We ran DFT (PBEsol) on the (010) Sc3RhGaAl2Sn2 surface [Amm2, orthorhombic] (12.0 Å thick film) and found that its density of electronic states g(E) within roughly 0.2 eV on either side of the Fermi level is 0.526 states/eV per atom.